First-principles data

SevenNet-0 (machine-learned potential) predicts that A15 V₃Ge has a formation energy of -0.34 eV per atom. As measured, it has a formation enthalpy of -141.2 kJ/mol, or -0.3659 eV/atom (cubic, 298 K). GGA-PBE gives trigonal HfMo₂C₂Si in P3m1 (keeping the HfTa₂C₂Si lattice) an avg. NN distance rNN of 2.279 Å and an average distance from the Mo site to its first coordination shell of 2.203 Å. DFT-LDA predicts that an atomically thin sheet of CrSiTe₃ (chromium silicon tritelluride) has an E_vac − E_VBM of 5.32 eV. GGA-PBEsol predicts that La3FeAl2O9 in P4/mmm (-1% biaxial strain in the (110) plane) has a magnetic moment per atom of 0.15 Bohr magnetons per atom. HSE06@PBE gives orthorhombic YIn₂N₃ in Immm (biaxially strained by +1.6% in the (001) plane, cell otherwise fixed) a computed smallest valence-to-conduction band gap at the same k-point of 1.219 eV. GGA-PBEsol predicts that CSi3 in P3m1 (+1.2% uniaxial strain along [0001]) has a mean lateral strain ε_lat of -0.747 %. DFT-LDA predicts that HfZrWN3 in P3m1 has a density of electronic states g(E) within roughly 0.2 eV on either side of the Fermi level of 0.442 states/eV per atom. MACE-MPA-0 (machine-learned potential) predicts that monoclinic Cd₄HfSnO₈ in P2/m (under biaxial strain of -1% in the (010) plane) has a cell volume per atom of 13.1 A^3/atom. GGA-PBE predicts that cubic HfNF in F-43m has a CBM effective mass of 1.11 mₑ. GGA-PBEsol gives hexagonal LaHg₂ in P6/mmm (remark: without LO-TO splitting) a maximum zone-center phonon frequency (no LO-TO splitting) of 118 cm⁻¹. GGA-PBEsol predicts that MnFePd6 in Fm-3m has a magnetic moment per atom of 1.12 Bohr magnetons per atom. PW91 predicts that L10 NiFe in P4/mmm (under 10 GPa pressure) has a density of electronic states g(E) within roughly 0.2 eV on either side of the Fermi level of 0.584 states/eV per atom, an average Fermi velocity of 5.001 10⁵ m/s, a spin polarisation near the Fermi level of -44.28 % and a max. atomic spin moment ms of 2.649 μ_B. When Fe0.5Ni0.5 (alloy, Fm-3m) at ambient pressure is measured, the ordered moment is 2.54 μB (single crystal, for Fe, 300 K, disordered, neutron scattering). GFN1-xTB (tight binding) predicts that wurtzite Si₀.₅Ge₀.₅ (+2% [1-100] uniaxial strain) has a lowest zone-center optical phonon frequency (negative if imaginary) of 62.39 cm⁻¹. GGA-PBE gives ScGaZnO4 in R3m (-3% uniaxial strain along [11-20]) a computed smallest valence-to-conduction band gap at the same k-point of 2.165 eV. PBE0@PBE predicts that trigonal ZnSiN₂ (zinc silicon nitride) in P3m1 has a computed smallest valence-to-conduction band gap at the same k-point of 2.932 eV. GGA-PBEsol predicts that monoclinic ZrO₂ (zirconium(IV) oxide) in C2/m (keeping the TiO₂ lattice) has a computed Eg of 3.86 eV. When unstrained ZrO2 (phase not stated) is measured, the band gap is 5.8 eV (indirect). GGA-PBEsol predicts that tetragonal ordered Al₀.₇₅Ga₀.₂₅Te in I422 (under 6 GPa pressure) has a computed Eg of 0.00 eV. BLYP predicts that L12 Fe₃Ge has a magnetic moment per atom of 1.79 Bohr magnetons per atom. Experimentally, it has a saturation moment per atom of 1.65 μB (cubic). GGA-PBE predicts that YVB3C in Pbam has a max. atomic spin moment ms of 0.420 μ_B. r²SCAN predicts that tetragonal BaAl₂ZrO₆ in P4/mmm has a CBM effective mass of 0.65 mₑ. DFT-LDA gives orthorhombic Rb₂NiTe₂ in Immm ([100], [010] shear strain component = +1.5%) a lowest zone-center optical phonon frequency (negative if imaginary) of 43.75 cm⁻¹. LDA (VWN) predicts that cubic Cr₄CN₃ in Pm-3m (under 7.5 GPa pressure) has a magnetic moment per atom of 0.59 Bohr magnetons per atom. GGA-PBE predicts that Mn3Ir2Al3 in P-6m2 (+2% uniaxial strain along [0001], other dimensions held) has a density of electronic states g(E) within roughly 0.2 eV on either side of the Fermi level of 0.604 states/eV per atom, a spin polarisation near the Fermi level of -31.16 %, a max. atomic spin moment ms of 3.466 μ_B, an E(ε) − E(0) of 3.862 meV per atom and an axial stress under uniaxial loading (tensile positive) of 4.357 GPa. GGA-PBEsol gives monoclinic ordered Mg₀.₅Hg₀.₅Se in Pm (under biaxial strain of +0.5% in the (001) plane) a reciprocal of the direction-averaged inverse hole effective mass of 0.456 mₑ, an E(ε) − E(0) of 0.303 meV per atom and an average in-plane stress (tensile positive) of 0.371 GPa.